Calculated properties

low quartz (silica), Cu(i)–B(Si) pair, charge -1, spin 1/2, about C2 symmetry, nucleus: B with 4 O at 1.43 to 1.51 Å, part of the defect, 2.65 Å from the atom with the most spin by HSE06 hybrid DFT (remark: this charge is never the stable one) → ¹¹B nuclear quadrupole coupling eQV_zz/h -0.89 MHz, η 0.60, spin density integrated over the atom's Voronoi cell 0.000 electrons
c-boron nitride, V(B), charge -2, spin 1/2, about C3v symmetry, nucleus: B with 4 N at 1.47 to 1.60 Å, 3.06 Å from the atom with the most spin, mean of 6 alike by r²SCAN on HSE06 geometries → ¹¹B nuclear quadrupole coupling eQV_zz/h -1.39 MHz, spin density integrated over the atom's Voronoi cell -0.002 electrons